First-principles data

When S_i diffusion in ScAl (No. 221) is calculated with PBEsol + harmonic transition-state theory on rescaled r2SCAN geometries and vibrations (remark: not checked against measurements; the whole cell distorts at a saddle, so it may depend much on the cell's size; most of the impurity would be trapped at vacancies, so a measured diffusivity would be lower), the log10 of the diffusion coefficient in m²/s at 100 °C is -19.3, the log10 of the diffusion coefficient in m²/s at 400 °C is -13.4, the log10 of the diffusion coefficient in m²/s at 800 °C is -10.6, the diffusion Ea (local Arrhenius slope, 400 °C) is 0.98 eV and the log10 D0 (D0 in m²/s, T = 400 °C) is -6.0.
We ran r2SCAN + harmonic transition-state theory on N_i diffusion in TiB2 (titanium diboride) (No. 191) (least favorable direction for diffusion, contained in the (001) plane) (remark: not checked against measurements; one hop wasn't confirmed by a DFT saddle, so a barrier may be higher; most of the impurity would be trapped at vacancies, so a measured diffusivity would be lower; reaching this path from the most stable site may cost more) and found that its log10 of the diffusion coefficient in m²/s at 100 °C is -12.7, its log10 of the diffusion coefficient in m²/s at 400 °C is -10.5, its log10 of the diffusion coefficient in m²/s at 800 °C is -9.5, its diffusion Ea (local Arrhenius slope, 400 °C) is 0.36 eV and its log10 D0 (D0 in m²/s, T = 400 °C) is -7.8.
When I_i diffusion in TiSi (titanium monosilicide) (No. 62) (resting configuration: I substituting for Si, displaced Si atom pushed off its site, minimum-diffusivity direction [010]) is calculated with RPBE + harmonic transition-state theory on rescaled r2SCAN geometries and vibrations (remark: not checked against measurements; the lowest interstitial has a host atom off its site, which may take a high barrier to reach; in the undisturbed crystal it would dissolve less, bind to vacancies much more strongly and perhaps move faster; the small cell strains the interstitial, raising its energy; the small cell strains the saddle, raising its energy; one saddle of the network is mostly a move of host atoms, with an assumed prefactor; most of the impurity would be trapped at vacancies, so a measured diffusivity would be lower), the log10 of the diffusion coefficient in m²/s at 100 °C is -38.4, the log10 of the diffusion coefficient in m²/s at 400 °C is -24.4, the log10 of the diffusion coefficient in m²/s at 800 °C is -18.0, the diffusion Ea (local Arrhenius slope, 400 °C) is 2.31 eV and the log10 D0 (D0 in m²/s, T = 400 °C) is -7.1.
When Br_i diffusion in PtAl2 (platinum dialuminide) (No. 225) (resting state: Br_Pt + kicked-out Pt) is calculated with RPBE + harmonic transition-state theory on rescaled r2SCAN geometries and vibrations (remark: not checked against measurements; the lowest interstitial has a host atom off its site, which may take a high barrier to reach; in the undisturbed crystal it would dissolve less, bind to vacancies much more strongly and perhaps move faster; one saddle of the network is mostly a move of host atoms, with an assumed prefactor; reaching this path from the most stable site may cost more), the log10 of the diffusion coefficient in m²/s at 100 °C is -37.2, the log10 of the diffusion coefficient in m²/s at 400 °C is -23.5, the log10 of the diffusion coefficient in m²/s at 800 °C is -17.2, the diffusion Ea (local Arrhenius slope, 400 °C) is 2.26 eV and the log10 D0 (D0 in m²/s, T = 400 °C) is -6.6.
When P migration by the interstitial mechanism in WC (P-6m2) (at rest P takes a site of C and pushes that atom out, in the fastest direction, within the (001) plane) is calculated with r2SCAN+rVV10 + harmonic transition-state theory on rescaled r2SCAN geometries and vibrations (remark: not checked against measurements; the small cell strains the interstitial, raising its energy; the small cell strains the saddle, raising its energy; the barrier within one plane is at rougher settings; one saddle of the network is mostly a move of host atoms, with an assumed prefactor; one hop wasn't confirmed by a DFT saddle, so a barrier may be higher; most of the impurity would be trapped at vacancies, so a measured diffusivity would be lower), the log10 of the diffusion coefficient in m²/s at 100 °C is -37.2, the log10 of the diffusion coefficient in m²/s at 400 °C is -23.8, the log10 of the diffusion coefficient in m²/s at 800 °C is -17.6, the diffusion Ea (local Arrhenius slope, 400 °C) is 2.23 eV and the log10 D0 (D0 in m²/s, T = 400 °C) is -7.1.
When Cl migration by the interstitial mechanism in Ti2N (P42/mnm) (at rest Cl takes a site of N and pushes that atom out, in the slowest direction, within the (001) plane) is calculated with PBEsol + harmonic transition-state theory on rescaled r2SCAN geometries and vibrations (remark: not checked against measurements; the lowest interstitial has a host atom off its site, which may take a high barrier to reach; in the undisturbed crystal it would dissolve less, bind to vacancies more strongly and perhaps move faster; one saddle of the network is mostly a move of host atoms, with an assumed prefactor; reaching this path from the most stable site may cost more), the log10 of the diffusion coefficient in m²/s at 100 °C is -45.1, the log10 of the diffusion coefficient in m²/s at 400 °C is -28.2, the log10 of the diffusion coefficient in m²/s at 800 °C is -20.3, the diffusion Ea (local Arrhenius slope, 400 °C) is 2.82 eV and the log10 D0 (D0 in m²/s, T = 400 °C) is -7.1.
When O migration by the interstitial mechanism in W2C (P-31m) (in the slowest direction, along [001]) is calculated with PBEsol + harmonic transition-state theory on rescaled r2SCAN geometries and vibrations (remark: not checked against measurements; most of the impurity would be trapped at vacancies, so a measured diffusivity would be lower), the log10 of the diffusion coefficient in m²/s at 100 °C is -32.4, the log10 of the diffusion coefficient in m²/s at 400 °C is -20.9, the log10 of the diffusion coefficient in m²/s at 800 °C is -15.6, the diffusion Ea (local Arrhenius slope, 400 °C) is 1.91 eV and the log10 D0 (D0 in m²/s, T = 400 °C) is -6.6.
We ran r2SCAN+rVV10 + harmonic transition-state theory on rescaled r2SCAN geometries and vibrations on Br_i diffusion in Ti5Si3 (pentatitanium trisilicide) (No. 193) (least favorable direction for diffusion, contained in the (001) plane) (remark: not checked against measurements; one saddle of the network is mostly a move of host atoms, with an assumed prefactor) and found that its log10 of the diffusion coefficient in m²/s at 100 °C is -96.8, its log10 of the diffusion coefficient in m²/s at 400 °C is -55.9, its log10 of the diffusion coefficient in m²/s at 800 °C is -36.9, its diffusion Ea (local Arrhenius slope, 400 °C) is 6.79 eV and its log10 D0 (D0 in m²/s, T = 400 °C) is -5.1.
When N migration by the interstitial mechanism in VSi2 (P6222) (in the slowest direction, along [001]) is calculated with r2SCAN + harmonic transition-state theory (remark: not checked against measurements), the log10 of the diffusion coefficient in m²/s at 100 °C is -19.7, the log10 of the diffusion coefficient in m²/s at 400 °C is -13.5, the log10 of the diffusion coefficient in m²/s at 800 °C is -10.7, the diffusion Ea (local Arrhenius slope, 400 °C) is 1.02 eV and the log10 D0 (D0 in m²/s, T = 400 °C) is -5.9.
When Cl_i diffusion in RuO2 (ruthenium oxide) (No. 136) (Cl sitting on an O site, O displaced, slowest direction, in-plane (001)) is calculated with PBEsol + harmonic transition-state theory on rescaled r2SCAN geometries and vibrations (remark: not checked against measurements; run without spin, though r2SCAN would give the crystal moments; one saddle of the network is mostly a move of host atoms, with an assumed prefactor; an unconverged hop may be higher; most of the impurity would be trapped at vacancies, so a measured diffusivity would be lower; reaching this path from the most stable site may cost more), the log10 of the diffusion coefficient in m²/s at 100 °C is -16.8, the log10 of the diffusion coefficient in m²/s at 400 °C is -12.8, the log10 of the diffusion coefficient in m²/s at 800 °C is -10.9, the diffusion Ea (local Arrhenius slope, 400 °C) is 0.67 eV and the log10 D0 (D0 in m²/s, T = 400 °C) is -7.7.
We ran RPBE + harmonic transition-state theory on rescaled r2SCAN geometries and vibrations on an added fluorine atom in amorphous Cu50Ta50 (average over simulation cells, without tunneling correction) (remark: not checked against measurements; for H in metallic glasses such barriers are mostly above the measured ones; a learned potential made the glass; may be off by several orders of magnitude) and found that its log₁₀ D (D in m²/s) at 25 °C is -29.5, its log₁₀ D (D in m²/s) at 100 °C is -24.9 and its log₁₀ D (D in m²/s) at 400 °C is -16.8.
We ran r2SCAN+rVV10 + harmonic transition-state theory on rescaled r2SCAN geometries and vibrations on C_i diffusion in ZrSi2 (zirconium disilicide) (No. 63) (direction of minimum diffusion coefficient: [010]) (remark: not checked against measurements; the barrier within one plane is at rougher settings; the barrier for three-dimensional diffusion is at rougher settings; one hop wasn't confirmed by a DFT saddle, so a barrier may be higher; most of the impurity would be trapped at vacancies, so a measured diffusivity would be lower) and found that its log10 of the diffusion coefficient in m²/s at 100 °C is -26.9, its log10 of the diffusion coefficient in m²/s at 400 °C is -17.4, its log10 of the diffusion coefficient in m²/s at 800 °C is -13.0, its diffusion Ea (local Arrhenius slope, 400 °C) is 1.57 eV and its log10 D0 (D0 in m²/s, T = 400 °C) is -5.7.
We ran r2SCAN + harmonic transition-state theory on an added helium atom in amorphous Ti35Si22N43 (average over simulation cells, without tunneling correction) (remark: not checked against measurements; the glass itself settled at a site, which makes this unsure; a most stable site has a host atom moved to another place, and a lower one may have been missed; for H in metallic glasses such barriers are mostly above the measured ones; leaves out a cell whose lowest site has an imaginary mode; a learned potential made the glass; may be off by several orders of magnitude) and found that its log₁₀ D (D in m²/s) at 25 °C is -45.5, its log₁₀ D (D in m²/s) at 100 °C is -37.7 and its log₁₀ D (D in m²/s) at 400 °C is -23.9.
When P_i diffusion in RhSi (rhodium monosilicide) (No. 62) (resting configuration: P substituting for Si, displaced Si atom pushed off its site, minimum-diffusivity direction [100]) is calculated with PBEsol + harmonic transition-state theory on rescaled r2SCAN geometries and vibrations (remark: not checked against measurements; the lowest interstitial has a host atom off its site, which may take a high barrier to reach; in the undisturbed crystal it would dissolve less, bind to vacancies more strongly and perhaps move faster; one saddle of the network is mostly a move of host atoms, with an assumed prefactor; one hop wasn't confirmed by a DFT saddle, so a barrier may be higher; most of the impurity would be trapped at vacancies, so a measured diffusivity would be lower; reaching this path from the most stable site may cost more), the log10 of the diffusion coefficient in m²/s at 100 °C is -23.6, the log10 of the diffusion coefficient in m²/s at 400 °C is -16.3, the log10 of the diffusion coefficient in m²/s at 800 °C is -12.8, the diffusion Ea (local Arrhenius slope, 400 °C) is 1.23 eV and the log10 D0 (D0 in m²/s, T = 400 °C) is -7.1.
We ran RPBE + harmonic transition-state theory on rescaled r2SCAN geometries and vibrations on P migration by the interstitial mechanism in Pd (Fm-3m) (remark: not checked against measurements; run without spin, though r2SCAN would give the crystal moments) and found that its log10 of the diffusion coefficient in m²/s at 100 °C is -22.7, its log10 of the diffusion coefficient in m²/s at 400 °C is -15.1, its log10 of the diffusion coefficient in m²/s at 800 °C is -11.6, its diffusion Ea (local Arrhenius slope, 400 °C) is 1.27 eV and its log10 D0 (D0 in m²/s, T = 400 °C) is -5.6.
We ran r2SCAN + harmonic transition-state theory on Br_i diffusion in RhAl (rhodium aluminide) (No. 221) (remark: not checked against measurements; the small cell strains the interstitial, raising its energy; the small cell strains the saddle, raising its energy; most of the impurity would be trapped at vacancies, so a measured diffusivity would be lower) and found that its log10 of the diffusion coefficient in m²/s at 100 °C is -16.6, its log10 of the diffusion coefficient in m²/s at 400 °C is -12.4, its log10 of the diffusion coefficient in m²/s at 800 °C is -10.5, its diffusion Ea (local Arrhenius slope, 400 °C) is 0.70 eV and its log10 D0 (D0 in m²/s, T = 400 °C) is -7.2.